First-principles data

Formula	Theory	Remark	Harmonic Allen-Feldman heat conductivity at 300 K [W/(m·K)]	Thermal diffusivity D at T = 300 K [mm²/s]
non-crystalline HfYZrOxNy (Hf:Y:Zr = 50:33:17, O:N = 78:22)	r²SCAN+rVV10	a learned potential made the glass; this method failed its lab check; its conductivities tend to be low	0.847	0.347
amorphous In60Sn30Zn10 oxide	r²SCAN+rVV10	a learned potential made the glass; this method failed its lab check; its conductivities tend to be low	0.809	0.323
non-crystalline In0.72Zn0.28O1.36	r²SCAN+rVV10	a learned potential made the glass; this method failed its lab check; its conductivities tend to be low	0.801	0.314
amorphous Si23As17Te60	r²SCAN+rVV10	a learned potential made the glass; this method failed its lab check; its conductivities tend to be low	0.117	0.103